DFT results

Si(100)-(2×1), with one H on each dimer atom, band of the antisymmetric deformation of CH3 bonded to O (3 modes per cell) at the reacting site after the step Si-H* + Si(nPr)(OMe)3 → Si-Si(nPr)(OMe)2* + MeOH, 1.2 nm² cell by r2SCAN+rVV10 (remark: the product may have lower forms) → lowest harmonic frequency in the band 1478 cm-1, position of the band's highest-lying mode in the harmonic approximation 1487 cm-1
β-Si3N4(0001) with 6.0 NH2 and 6.0 NH per nm², band of the rock of NH2 bonded to Si (4 modes per cell) at the reacting site before the step N-H* + Hf(MeCp)2Me(OMe) → N-Hf(MeCp)2(OMe)* + CH4, 1.5 nm² cell by r2SCAN+rVV10 (remark: such values missed their lab check in r2SCAN+rVV10) → lowest harmonic frequency in the band 854 cm-1, position of the band's highest-lying mode in the harmonic approximation 897 cm-1, harmonic wavenumber ν̃ probed by a surface-normal electric field 885 cm-1, harmonic IR band position for light polarized parallel to the surface 870 cm-1
α-cristobalite SiO2(101) with 4.9 Si-CH3 per nm², band of the Si-C stretch of CH3 bonded to Si (mixed with the motion of the slab's own bonds; 8 modes per cell), computational cell 1.6 nm² in area by r2SCAN+rVV10 (remark: such values missed their lab check in r2SCAN+rVV10; less sure, as it couples to atoms that were held) → lowest harmonic frequency in the band 763 cm-1, position of the band's highest-lying mode in the harmonic approximation 787 cm-1, harmonic wavenumber ν̃ probed by a surface-normal electric field 786 cm-1, harmonic IR band position for light polarized parallel to the surface 765 cm-1
(OH + H)/Ge(100)-(2×1) with one pair on every dimer and all pairs oriented alike along the row, band of the bend of GeH bonded to three Ge (8 modes per cell), computational cell 1.3 nm² in area by r2SCAN+rVV10 → lowest harmonic frequency in the band 528 cm-1, position of the band's highest-lying mode in the harmonic approximation 561 cm-1
OH-terminated α-Al2O3(0001) with 15.3 bridging OH nm⁻², band of the O-H stretch of weakly hydrogen-bonded OH bonded to two Al (the higher in wavenumber of 2 such; 2 modes per cell) at the reacting site after the step O-H* + MoOCl4 → O-MoOCl3* + HCl, computational cell 1.4 nm² in area by r2SCAN+rVV10 (remark: such values missed their lab check in r2SCAN+rVV10; the product may have lower forms) → lowest harmonic frequency in the band 3707 cm-1, position of the band's highest-lying mode in the harmonic approximation 3718 cm-1